DFT results

tetragonal TaWGeSi₃ (space group P4mm, no. 99) / r2SCAN / average DOS within approximately ±0.4 eV of the Fermi level: 0.220 states/eV per atom
D022 NbAl₃, substitutional Cu impurity at the Al site (CuAl) (site 2 of 2), site fraction 1/27 / HSE06 / average DOS within approximately ±0.4 eV of the Fermi level: 0.214 states/eV per atom
monoclinic SrLa₂AlO (space group P2/m, no. 10), substitutional Cl impurity at the O site (ClO), site fraction 1/6 / HSE06 / average DOS within approximately ±0.4 eV of the Fermi level: 0.414 states/eV per atom
La2BiO2 (space group I4/mmm), Fe substituting for Bi, 20% Fe / PBEsol (remark: doubtful: two programs disagree under PBEsol) / average DOS within approximately ±0.4 eV of the Fermi level: 0.310 states/eV per atom / spin polarisation in the vicinity of the Fermi level: -36.54 %